First-principles data

| Crystal | Space group | Theory | MgAl2O4–MgSc2O4 mixing energy (Fd-3m endmembers as reference) [meV/atom] |
|---|---|---|---|
| MgScAlO4 | Imma, No. 74 | PET-MAD-S 1.6 (machine-learned potential) | 52.06 |